Computed values

We ran HSE03 on Ag₂As₂S₃TeSe₂ (Cm) and found that its calculated bandgap is 0.61 eV.

Experiment gives bulk Pd0.5Co0.5 (alloy) a band gap of 0 eV (metallic, no gap). We ran PBEsol on the (11-20) surface of CoPd (P-6m2) (8.0 Å film) and found that its calculated bandgap is 0.00 eV.